- V3MoTi4C4 (space group R3m, rhombohedral): SG4 density of states within about 0.4 eV of the Fermi energy 0.863 states/eV per atom
- V2H (space group C222): r²SCAN electrical resistivity at 300 K 17.9 μΩ cm
- Cs2Mg2PBi (space group P4mm): PET-MAD-S 1.6 (machine-learned potential) formation energy per atom -0.68 eV atom⁻¹
- Rb2CsCl3 (space group P-3m1, trigonal): PET-MAD-S 1.6 (machine-learned potential) mean atomic volume 38.2 Å³/atom
- GaCoPdSc (space group F-43m, cubic): GGA-PBEsol (remark: not the ground state; without LO-TO splitting) highest phonon wavenumber at q = 0 (without LO–TO splitting) 262 cm^-1
- Mg4Se3Te (space group Cm, monoclinic), uniaxial strain ε = +0.5% along [010]: GGA-PBEsol wavenumber of the lowest-lying optical phonon at the Brillouin zone centre (negative if imaginary) 45.12 cm^-1, ε∞ (isotropic average) 5.007, direction-averaged n(0) 2.238
- RuW2Ta3 (space group P3m1, trigonal): GGA-PBEsol wavenumber of the lowest-lying optical phonon at the Brillouin zone centre (negative if imaginary) 135.5 cm^-1, phonon-limited in-plane resistivity ρab at 300 K 8.907 μΩ cm, phonon-induced electrical resistivity in the c direction at 300 K 9.595 μΩ cm, dimensionless electron–phonon coupling λel-ph 0.256, mean free path le of conduction electrons at 300 K 13.22 nm
- Cd2HgMgTe4 (space group Pmm2): MS-B86bl computed minimum direct energy gap 0.771 eV